Computed values

crystal	symmetry	case	functional	remark	²⁹Si isotropic hf coupling (Axx + Ayy + Azz)/3 [MHz]	²⁹Si anisotropic hyperfine parameter b (with A∥ = a + 2b) [MHz]
diamond cubic silicon	-	Ru_i center, charge -1, spin 1/2, about D2d symmetry, nucleus: Si with 4 Si at 2.31 to 2.38 Å and 1 Ru at 2.44 Å, 2.44 Å from the atom with the most spin, mean of 4 alike	r²SCAN on HSE06 geometries	the isotropic part lacks core polarization	-18.6	-9.01
4H-silicon carbide	-	nearest-neighbor O_i–O_C pair, 4H polytype, charge +1, spin 1/2, on the hexagonal site of C, about Cs symmetry, nucleus: Si with 4 C at 1.86 to 1.89 Å, 2.97 Å from the atom with the most spin, mean of 2 alike	r²SCAN on HSE06 geometries	this charge is never the stable one; the isotropic part lacks core polarization	-27.7	-1.48
α-quartz SiO2	P3221	interstitial F next to interstitial H, charge -1, spin 1/2, about C1 symmetry, nucleus: Si with 4 O at 1.66 to 1.72 Å and 1 F at 1.70 Å, 2.18 Å from the atom with the most spin	PBEsol on HSE06 geometries	this charge is never the stable one; the isotropic part lacks core polarization	13.9	-1.06
beta-silicon nitride	P6_3/m, hexagonal	Va_Si center, charge -3, spin 1/2, about Cs symmetry, nucleus: Si with 4 N at 1.66 to 1.76 Å, 3.7 Å from the atom with the most spin, mean of 2 alike	PBEsol on HSE06 geometries	the isotropic part lacks core polarization	0.55	-1.48
zinc-blende SiGe	F-43m	interstitial Si, an ordered alloy, charge +1, spin 1/2, about C1 symmetry, nucleus: Si with 3 Ge at 2.35 to 2.49 Å and 1 Si at 2.41 Å, with the most spin	DD-PBE0 on HSE06 geometries	this charge is never the stable one; sensitive to the k-mesh; rough, as it's sensitive to the k-mesh; the isotropic part lacks core polarization	-72.8	-39.1
zircon-type hafnium orthosilicate	-	nearest-neighbor Va_O–Va_O pair, charge -3, spin 1/2, about C1 symmetry, nucleus: Si with 3 O at 1.71 to 1.75 Å, 2.66 Å from the atom with the most spin	HSE06	the isotropic part lacks core polarization	49.1	-9.48